IGZO (P2/m), antisite Ga on the Zn sublattice paired with the Zn vacancy (Ga_Zn–V_Zn), ordered cations, spin moment of 1 μB in the 0 charge state and 0 μB in the -1 charge state by DFT-HSE06 (remark: one charge is never the lowest (negative U); the carrier changes its orbital on the way; such barriers missed their lab check, and real ones can be far lower) -> Eb,n (classical, CC diagram, q = 0 before capture) 0.22 eV, Marcus electron-capture barrier, q = 0 0.37 eV, nonradiative hole capture barrier in the Marcus approximation, charge state -1 before capture 0.00 eV
gas-phase dissociation CoCp(CO)(NMe3) → Co(CO)(NMe3) + Cp by r2SCAN-D4//ωB97X-D3(BJ) (remark: not checked against measurements; a ground state's spin is unsure) -> bond cleavage energy at 0 K 2.78 eV
carbon (Fd3̄m), substitutional Al paired with substitutional Al (Al_C–Al_C), charge +1, spin 1/2, about Cs symmetry, nucleus: C with 4 C at 1.50 to 1.56 Å, 1.5 Å from the atom with the most spin by r2SCAN on HSE06 geometries -> integrated spin magnetization in the atom's Voronoi volume 0.003 electrons
clean rutile SnO₂ (110) surface, ordered monolayer of the amine C10H6F17N (R-NH2 → RNH2*, R = 1H,1H,2H,2H-perfluorodecyl), areal density 1.86 nm⁻², 2-molecule supercell by rev-vdW-DF2 (remark: sensitive to the slab's thickness) -> number of tail bonds in the gauche conformation 0 per cell, avg. no. of bonds to substrate 1 per molecule, average distance from the adsorbate's N to the surface Sn atoms it is bonded to 2.28 Å
amorphous In-Zn oxide (In:Zn = 1:5), Zn atom (neighbours O at 1.87, 2.00 and 2.01 Å; nearest metal In at 2.86 Å; 2.04 Å from the defect) at an O vacancy with one H 3.3 Å away (charge 0; as H on metal; the missing O was bonded to 4 Zn; the metals nearest to the vacant site are In at 1.8 Å, Zn at 2.0 Å, Zn at 2.1 Å, In at 2.5 Å and Zn at 3.4 Å) by DFT-r2SCAN (remark: a learned potential made the glass; it may ionize in a larger cell; this form is never the stable one in HSE06) -> site-projected s spin magnetisation (PAW sphere) 0.045 electrons, np↑ − np↓ within the atomic PAW sphere 0.044 electrons, net spin of d character in the atom's projector augmented-wave sphere 0.006 electrons
(100)-oriented Si₀.₅Ge₀.₅ with a bare surface (tilted dimers, p(2×2) superstructure), F atom (bonded to Ge of the surface) of reacted NF3 (split into FN (on Ge and Si), F (on Si) and F (on Ge)), adsorbed at an areal density of 0.82/nm² by HSE06 ΔSCF on r2SCAN+rVV10 geometries (remark: one random arrangement of the alloy; other products may be lower) -> BE(F 1s) relative to E_vac of the surface prior to adsorption (single-line experimental calibration) 689.14 eV
rhombohedral perovskite lanthanum aluminate, Ca-for-La substitution paired with interstitial H (Ca_La–Hᵢ), minimum-energy configuration at every charge state by DFT-HSE06 (remark: rough, as the host's stress is far from linear; the supercell may bias an open shell's anisotropy; not checked against measurements) -> P_min (q = +1, EF at VBM), lowest principal value of the elastic dipole tensor Pij (P > 0 for expansion) -1.6 eV, intermediate principal value of the elastic dipole tensor (positive = expansive) for charge state +1, Fermi level at the VBM 1.6 eV, largest elastic dipole eigenvalue at charge +1, Fermi energy at the valence-band maximum (positive if the lattice expands) 7.5 eV
reaction MoI₄* → MoI₃* + I* on Si-terminated Mo₃Si(110) precovered with 7.4 CH₃ per nm², in-plane cell area 1.35 nm² by harmonic transition-state theory on RPBE//rev-vdW-DF2 (remark: the layer has a lower arrangement that the search missed; the layer rearranges into a higher form than its reference, and a lower one may exist; any barrier to entering the layer is left out; only an estimate, as no saddle converged; may be too fast, as any rise to the separated fragments isn't counted) -> log10 of the reactive sticking probability at 300 °C, assuming no blocking by the layer -23.7
2H-molybdenum disulfide, S vacancy paired with interstitial H (V_S–Hᵢ), 2H stacking, cell parameters taken from experiment, defect charge +1 by DFT-r2SCAN -> Mo Bader charge (mean of 3 atoms, 2.2 Å from defect centre) 1.20 e, Bader partial charge q on one sulfur atom lying 2.9 Å from the defect center -0.59 e, S Bader charge (mean of 6 atoms, 3.1 Å from defect centre) -0.62 e, S Bader charge (mean of 3 atoms, 3.8 Å from defect centre) -0.63 e, Mo Bader charge (mean of 2 atoms, 3.8 Å from defect centre) 1.25 e, S Bader charge (mean of 5 atoms, 4.2 Å from defect centre) -0.59 e
MeCp-precovered Rh(211) (1.7 ligands/nm²) with adsorbed NH₂, in-plane cell area 1.78 nm² by RPBE//rev-vdW-DF2 (remark: the same calculation in rev-vdW-DF2 missed its lab check on clean surfaces; the layer has a lower arrangement that the search missed) -> formation energy ΔEf with respect to gaseous NH₃ and H₂ -0.48 eV
amorphous oxide of Ga and Zn in the atomic ratio 5:1, Ga atom (bonded to 4 O; 2.98 Å from the defect) at interstitial H (charge -1; as H on metal; nearest metals Ga at 1.5 Å, Zn at 2.2 Å, Ga at 2.7 Å, Ga at 3.0 Å and Ga at 3.3 Å) by LAK on r2SCAN geometries (remark: such values missed their lab check; a learned potential made the glass; usually not the lowest form at this charge; includes a lasting rearrangement of the glass) -> ⁷¹Ga quadrupolar coupling constant C_Q -17.5 MHz
wurtzite gallium nitride (P6₃mc), As-for-N substitution paired with a Mn-for-Ga substitution (As_N–Mn_Ga), charge 0, spin 2, about C3v symmetry, nucleus: N with 4 Ga at 1.99 to 2.01 Å, 2.54 Å from the atom with the most spin by DD-PBE0 on HSE06 geometries -> isotropic part of the nitrogen-14 hyperfine tensor 1.48 MHz, ¹⁴N anisotropic hyperfine constant b (A∥ = a + 2b) 0.19 MHz, e²Qq/h (¹⁴N) 0.54 MHz, integrated spin magnetization in the atom's Voronoi volume 0.018 electrons
aqueous cleavage of the Sn-O bond of Sn(CH3)(OH)2-OSn(OH)2CH3 (a cluster model of a tin-oxo resist) by water, pure-water hydrolysis, 3 explicit water molecules added by B3LYP-D4/C-PCM (remark: this method missed its lab check; the metal has fewer neighbors than in many solids, so may react far more easily than its film; the metal may hold too few waters; ωB97M-V's barriers on metals are below measured ones; forms with a further bridge, which can be much lower, were left out) -> ΔG at 25 °C from the lower to the upper of the two points defining the ωB97M-V barrier 29.8 kJ/mol
polar o-phase (Pca21) Hf₀.₅Zr₀.₅O₂ (101) film with 4 layers of metal ions and vacuum on both sides, spontaneous polarization along c, Hf/Zr/Hf/Zr plane sequence, 1 OH⁻/37 Å² added to the + face, 1 H⁺/37 Å² to the − face by HSE06 on r2SCAN+rVV10 geometries (remark: not checked against measurements; sensitive to the arrangement of H; the k-mesh can miss a band edge) -> electron affinity from the bulk CBM at the positive polar surface 1.46 eV, bulk-based EA of the negatively polarized surface 1.60 eV
amorphous mixed oxide of indium, gallium and zinc in the atomic proportions 2:1:2, O atom (bonded to 1 In, 1 Ga and 1 Zn; 2.54 Å from the defect) at interstitial H (charge +1; as a hydroxyl; nearest metals Zn at 2.5 Å, Zn at 2.5 Å, Ga at 2.5 Å, In at 2.7 Å and In at 3.2 Å) by DFT-r2SCAN (remark: not checked against measurements; a learned potential made the glass; without the cell's charged background, about 0.2 eV higher per unit of positive charge; with the core hole its sign may differ) -> initial-state oxygen 1s core-electron binding energy minus its mean value in the film without defects 0.11 eV, initial-state chemical shift of the O 1s XPS binding energy from the same atom's defect-free value 0.16 eV
(101) surface of α-cristobalite SiO₂ with a single-silanol density of 4.9 nm⁻², Sb atom (in C6H18ClGaSbSi2; bonded to Ga and 2 Si) of the adsorbed product of the step O-GaCl2* + Sb(SiMe3)3 → O-GaCl(Sb(SiMe3)2)* + SiMe3Cl (earlier: GaCl3 monomer binds at O-H and loses Cl as HCl), adsorbed at an areal density of 0.61/nm² by HSE06 ΔSCF on r2SCAN+rVV10 geometries (remark: not checked against measurements; the product may have lower forms; less sure, as electrons probably drifted into a level that the hole pulls down) -> core-level Sb 3d5/2 binding-energy shift (relative to Sb bonded to 3 Si in gaseous Sb(SiMe3)3) 0.39 eV